Crystal	Space group	System	Method	Calculated band gap [eV]
La$_{3}$IrNi$_{2}$Zn$_{3}$(10$\bar{1}$0) slab	P$\bar{6}$2m	18.5 Å film	DFT-HSE06	0.0